r2SCAN molecular dynamics gives one impact of a neutral 50 eV Ar atom on initially bare Si(100), with buckled dimers (p(2×2)), after adding 13.5 F per nm² (incident at 30° from the normal, on a line that passes 1.53 Å from F 1.0 Å above the top and 1.74 Å from F 0.9 Å above the top, slab at 0 K) (remark: one trajectory, not a mean) a kinetic energy of the retained atoms at the end of the 702 fs run of 6.93 eV, a potential energy change at the end of the simulation (702 fs) of 14.09 eV and an energy extracted by the damping forces emulating the rest of the solid over the whole 702 fs run of 29.00 eV. HSE06 gives the point defect Ni_i in baddeleyite-type HfO2 (total magnetization (μB): 1 for q = -1, 0 for q = -2) (remark: one charge is never the lowest (negative U); a lower electronic state was found; such energies were too low in their lab check) a vertical defect-to-conduction-band transition energy, initial charge -2 of 2.38 eV.